DFT results

TaRhPtZn (space group I-4m2) by PBEsol => volume 14.6 Å³ per atom
Bi₂AsS (space group R3̄m) by HSE06 => volume 25.8 Å³ per atom
Hf₂Zr₂CN (space group Cmmm) by PBEsol => volume 15.8 Å³ per atom
SrIn₄Bi₂ (space group C2/m) by HSE06 => volume 29.9 Å³ per atom
Au₅Pd (space group P4/mmm) by MACE-MPA-0 (machine-learned potential) => volume 17.6 Å³ per atom
VNO₂F₆ (space group Cmmm), at a pressure of 2 GPa by HSE06+D3(BJ) => volume 11.8 Å³ per atom
Zr₂AgAl (space group P4/mmm) by MS-B86bl => volume 19.4 Å³ per atom
ZrTiO₄ (space group I4₁md) by PBEsol => volume 11.5 Å³ per atom